the aqueous equilibrium [Ni(NO3)(H2O)5]⁺ ⇌ [Ni(NO3)(OH)(H2O)4] + H⁺, ligand, in any protonation state: nitrate | ωB97M-V/C-PCM//B3LYP-D4 with no outer waters and a literature proton hydration energy (remark: the same calculation in ωB97M-V/SMD missed its lab check) | pKa at 25 °C: 10.9
deprotonation of [Ru(HO2)(OH)3(H2O)2] to [Ru(HO2)(OH)4(H2O)]⁻ and H⁺ in aqueous solution, ligand, in any protonation state: peroxide | ωB97M-V/SMD//B3LYP-D4 with no outer waters and a literature proton hydration energy (remark: this method missed its lab check; the method's mean absolute error on like measurements is 4.1 log units) | pKa at 25 °C: 5.5 | standard Gibbs energy of reaction at 25 °C: 31.2 kJ/mol
the aqueous equilibrium [Zn(C6H6O7)(H2O)3] ⇌ [Zn(C6H5O7)(H2O)3]⁻ + H⁺, ligand, in any protonation state: citrate | LC-ωPBE-D3(BJ)/SMD//B3LYP-D4 with no outer waters and a literature proton hydration energy (remark: the same calculation in ωB97M-V/SMD missed its lab check; the method's mean absolute error on like measurements is 4.1 log units) | pKa at 25 °C: 3.8
the aqueous equilibrium CH4S ⇌ CH3S⁻ + H⁺, ligand, in any protonation state: methanethiolate | r2SCAN-D4/SMD//B3LYP-D4 with 12 explicit outer waters (remark: the method's mean absolute error on like measurements is 2.0 log units; a structure keeps a stray imaginary mode) | pKa at 25 °C: 7.6
[Hg(H2O)6]²⁺ = [Hg(OH)(H2O)3]⁺ + 2 H2O + H⁺ (aqueous) | ωB97M-V/SMD//B3LYP-D4 with 12 explicit outer waters (remark: this method missed its lab check; the method's mean absolute error on like measurements is 1.6 log units) | pKa at 25 °C: 4.2 | standard Gibbs energy of reaction at 25 °C: 23.9 kJ/mol
the aqueous equilibrium [ReO2(O2)(OH)(H2O)] ⇌ [ReO3(O2)]⁻ + H2O + H⁺, ligand, in any protonation state: peroxide | ωB97M-V/SMD//B3LYP-D4 with 12 explicit outer waters (remark: this method missed its lab check; the method's mean absolute error on like measurements is 1.6 log units; a species may have a lower form; a species often fell apart among outer waters) | pKa at 25 °C: -2.2 | standard Gibbs energy of reaction at 25 °C: -12.7 kJ/mol
the aqueous equilibrium [WO2(H2PO4)(OH)(H2O)2] ⇌ [WO2(HPO4)(OH)(H2O)2]⁻ + H⁺, ligand, in any protonation state: phosphate | LC-ωPBE-D3(BJ)/SMD//B3LYP-D4 with no outer waters and a literature proton hydration energy (remark: the same calculation in ωB97M-V/SMD missed its lab check; the method's mean absolute error on like measurements is 4.1 log units) | pKa at 25 °C: 0.5
ionization of the monoanion [VO(O2)(OH)2]⁻ to the dianion [VO2(O2)(OH)]²⁻ and H⁺ in aqueous media, ligand, in any protonation state: peroxide | PBE0-D3(BJ)/SMD//B3LYP-D4 with no outer waters and a literature proton hydration energy (remark: the same calculation in ωB97M-V/SMD missed its lab check; the method's mean absolute error on like measurements is 4.1 log units) | pKa at 25 °C: 12.9
aqueous equilibrium C4H15N3²⁺ ⇌ C4H14N3⁺ + H⁺, ligand, in any protonation state: diethylenetriamine | ωB97M-V/SMD//B3LYP-D4 with 12 explicit outer waters plus a DLPNO-CCSD(T) correction found without them (remark: the method's mean absolute error on like measurements is 1.0 log units) | pKa at 25 °C: 8.9
deprotonation of [CrO2Cl(OH)] to [CrO3Cl]⁻ and H⁺ in aqueous solution | ωB97M-V/SMD//B3LYP-D4 with no outer waters and a literature proton hydration energy (remark: this method missed its lab check; the method's mean absolute error on like measurements is 4.1 log units) | pKa at 25 °C: -9.8 | standard Gibbs energy of reaction at 25 °C: -56.1 kJ/mol
the aqueous equilibrium [TiO(H3PO4)(H2O)4]²⁺ ⇌ [TiO(H2PO4)(H2O)4]⁺ + H⁺, ligand, in any protonation state: phosphate | PBE0-D3(BJ)/SMD//B3LYP-D4 with no outer waters and a literature proton hydration energy (remark: the same calculation in ωB97M-V/SMD missed its lab check; the method's mean absolute error on like measurements is 4.1 log units) | pKa at 25 °C: -5.5
deprotonation of [ZnCl2(H2O)2] to [ZnCl2(OH)(H2O)]⁻ and H⁺ in aqueous solution | ωB97M-V/SMD//B3LYP-D4 with 12 explicit outer waters plus a DLPNO-CCSD(T) correction found without them (remark: the same calculation in ωB97M-V/SMD missed its lab check; the method's mean absolute error on like measurements is 1.9 log units) | pKa at 25 °C: 9.7
[Mn(HO2)(H2O)5]⁺(aq) = [Mn(HO2)(OH)(H2O)4](aq) + H⁺(aq), ligand, in any protonation state: peroxide | r2SCAN-D4/SMD//B3LYP-D4 with no outer waters and a literature proton hydration energy (remark: the same calculation in ωB97M-V/SMD missed its lab check; the method's mean absolute error on like measurements is 4.0 log units) | pKa at 25 °C: 12.8
[Pt(OH)3(H2O)3]⁺(aq) = [Pt(OH)4(H2O)2](aq) + H⁺(aq) | ωB97M-V/SMD//B3LYP-D4 with 12 explicit outer waters (remark: this method missed its lab check; the method's mean absolute error on like measurements is 1.6 log units) | pKa at 25 °C: 4.5 | standard Gibbs energy of reaction at 25 °C: 25.9 kJ/mol
the aqueous equilibrium [In(C2H8N2)(H2O)4]³⁺ ⇌ [In(C2H8N2)(OH)(H2O)3]²⁺ + H⁺, ligand, in any protonation state: ethylenediamine | ωB97M-V/SMD//B3LYP-D4 with 12 explicit outer waters (remark: this method missed its lab check; the method's mean absolute error on like measurements is 1.6 log units) | pKa at 25 °C: 4.2 | standard Gibbs energy of reaction at 25 °C: 24.1 kJ/mol
the aqueous equilibrium [Hf(OH)2(H2O)6]²⁺ ⇌ [Hf(OH)3(H2O)4]⁺ + H2O + H⁺ | ωB97M-V/SMD//B3LYP-D4 with 12 explicit outer waters (remark: this method missed its lab check; the method's mean absolute error on like measurements is 1.6 log units) | pKa at 25 °C: 2.4 | standard Gibbs energy of reaction at 25 °C: 13.8 kJ/mol